Hf4C3(10-11) surface (space group R-3m), 11.3 Å thick layer
functional: N12
vacuum work function: 3.98 eV

BaPdCl4 (space group Pbcn), Sb substitutional on Pd, site fraction 1/4
functional: rVV10
remark: doubtful: it includes the strain energy of another functional's geometry
substitution energy: -0.30 eV